DFT results

| Compound | Symmetry | System | Functional | Remark | Result |
|---|---|---|---|---|---|
| Ba2ZrTiO6 | P4/mmm | +1% biaxial strain in the (100) plane, other dimensions held | PBEsol | - | average nearest-neighbour interatomic distance 2.186 Å; minimum first-shell distance around O 1.958 Å; longest center-to-vertex distance in the O coordination polyhedron 2.153 Å |
| ZrHfGeN | R3m | on the lattice of ZrHfSiN | PBEsol | - | average nearest-neighbour interatomic distance 2.361 Å; average Ge-site bond length (6 nearest neighbors) 2.813 Å |
| InTlMg$_{10}$ | C2, no. 5 | under biaxial strain of -3.6% in the (001) plane, other dimensions fixed | r2SCAN | - | average nearest-neighbour interatomic distance 3.052 Å; minimum first-shell distance around In 3.055 Å; longest center-to-vertex distance in the In coordination polyhedron 3.154 Å |
| Pb$_{4}$S$_{3}$Se | R-3m, no. 166 | under biaxial strain of -4.5% in the (0001) plane, other dimensions fixed | PBEsol | - | average nearest-neighbour interatomic distance 2.877 Å; minimum first-shell distance around Se 2.948 Å; longest center-to-vertex distance in the Se coordination polyhedron 2.948 Å |
| InSbTe3 | - | sheet, -3% biaxial strain in its plane | PBE | - | average nearest-neighbour interatomic distance 2.947 Å; vertical height h between the lowest and highest atoms 7.478 Å; minimum first-shell distance around Te 2.903 Å; longest center-to-vertex distance in the Te coordination polyhedron 3.209 Å |
| ScGa2AlN4 | Cmmm | on the lattice of ScIn2AlN4 | PBEsol | - | average nearest-neighbour interatomic distance 2.193 Å; average Ga-site bond length (6 nearest neighbors) 2.244 Å |
| cryolite-type LuNa$_{3}$F$_{6}$ | - | in the unit cell of Na$_{3}$ScF$_{6}$ | r2SCAN | - | average nearest-neighbour interatomic distance 2.145 Å; average Lu-site bond length (6 nearest neighbors) 2.123 Å |
| SnTiPb$_{2}$O$_{6}$ | R3m, no. 160 | in the unit cell of Pb$_{2}$ZrSnO$_{6}$ | PBE | - | average nearest-neighbour interatomic distance 2.079 Å; average Ti-site bond length (6 nearest neighbors) 2.059 Å |
| NbBiSe$_{4}$ | P2/m, no. 10 | under biaxial strain of +4.5% in the (100) plane, other dimensions fixed | PBE+D3(BJ) | - | average nearest-neighbour interatomic distance 2.670 Å; minimum first-shell distance around Nb 2.589 Å; longest center-to-vertex distance in the Nb coordination polyhedron 2.664 Å |
| marcasite-type iron diselenide | - | [010] axis strained by +2.4%, remaining dimensions unchanged | PBE | doubtful | average nearest-neighbour interatomic distance 2.385 Å; minimum first-shell distance around Fe 2.385 Å; longest center-to-vertex distance in the Fe coordination polyhedron 2.410 Å |
| Au2AgIn | P-6m2 | - | PBEsol | doubtful | average nearest-neighbour interatomic distance 2.740 Å; length of lattice vector a 4.241 Å; unit-cell edge length c 5.411 Å |
| Al$_{2}$Ga$_{2}$P$_{3}$As | Pm, no. 6 | under biaxial strain of +3.6% in the (100) plane, other dimensions fixed | PBEsol | - | average nearest-neighbour interatomic distance 2.411 Å; minimum first-shell distance around Al 2.415 Å; longest center-to-vertex distance in the Al coordination polyhedron 2.463 Å |